DFT results

At the DFT-HSE06 level, Cu3 Hg1 Pd2 (space group P4/mmm, tetragonal) shows a frequency of the lowest Γ-point optical mode (negative values denote imaginary frequencies) of 75.16 cm⁻¹.
According to DFT-PBEsol, Br1 Ca3 I2 P1 (space group Pm, monoclinic) (remark: doubtful: it relaxed to a cell whose proportions differ from the given one's by over 8%; without LO-TO splitting) has a highest phonon wavenumber at q = 0 (without LO–TO splitting) of 287 cm⁻¹.